Calculated properties

We ran DD-PBE0 on HSE06 geometries on a nitrogen substitutional on oxygen neighboring a nitrogen substitutional on oxygen in MgO (charge +2, spin 1, about D2h symmetry, nucleus: Mg with 4 O at 1.91 to 2.17 Å and 2 N at 2.01 to 2.03 Å, 2.01 Å from the atom with the most spin, mean of 2 alike) and found that its e²qQ/h for ²⁵Mg is 10.6 MHz and its site spin magnetisation (Voronoi-cell integration) is 0.033 electrons.